* cubic metallic silver (Ag) (Fm-3m), 1/2⟨110⟩ dislocation of 60° character, b = 1/2⟨110⟩, line direction ⟨110⟩, slip plane (111), periodic dislocation dipole, core separation 25 Å: PBEsol (remark: not checked against measurements; includes a splitting whose width the cell sets) dislocation core energy with the core cutoff radius set to b 0.061 eV/Å